Simulation summary

[DFT-r2SCAN] YScRhZn (F-43m): B_0 = 98 GPa
[DFT-r2SCAN] orthorhombic YbPtAl (Pnma): B_0 = 106 GPa
[DFT-r2SCAN] HfPd2Bi (P4/mmm): B_0 = 120 GPa
[DFT-r2SCAN] triclinic Cs6Bi4O9 (P-1): B_0 = 21 GPa
[DFT-r2SCAN] rhombohedral Ta3Nb4Ni6 (R-3m): B_0 = 220 GPa
[r²SCAN+U] triclinic NiMn3Cr2(PO4)6 (P1): B_0 = 151 GPa
[DFT-r2SCAN] tetragonal Mg2NiAg (P4/mmm): B_0 = 80 GPa
[DFT-r2SCAN] tetragonal YOs2Si2 (I4/mmm): B_0 = 176 GPa
[r²SCAN+U] monoclinic Ba2FeScO5 (P21/m): B_0 = 100 GPa
[r²SCAN+U] Sr2V3O8(OH) (P21/m): B_0 = 90 GPa
[r²SCAN+rVV10] monoclinic BaBSe3 (P21/c): B_0 = 29 GPa
[r²SCAN+rVV10] orthorhombic K4BaV2S8 (Ibam): B_0 = 26 GPa
[DFT-r2SCAN] Cr2Rh3 (I4/mmm): B_0 = 201 GPa
[DFT-r2SCAN] Zr4Ag3 (I4/mmm): B_0 = 112 GPa
[DFT-r2SCAN] tetragonal La8Rh5Ag (I-4): B_0 = 57 GPa
[r²SCAN+rVV10] C19H24Cl2N2O9 (P1): B_0 = 14 GPa
[DFT-r2SCAN] Sr2ZnN2 (I4/mmm): B_0 = 73 GPa
[r²SCAN+rVV10] cubic BaHfS3 (Pm-3m): B_0 = 84 GPa
[r²SCAN+U] rhombohedral SrNiF6 (R-3m): B_0 = 67 GPa
[r²SCAN+rVV10] monoclinic C7H14O6 (C2): B_0 = 18 GPa
[DFT-r2SCAN] hexagonal YNiPtGa (P63mc): B_0 = 110 GPa
[DFT-r2SCAN] orthorhombic La4Pd3Ag (Pmm2): B_0 = 65 GPa
[DFT-r2SCAN] La2Ru3Zn (R-3m): B_0 = 122 GPa
[DFT-r2SCAN] CaCo6As4 (P-6m2): B_0 = 134 GPa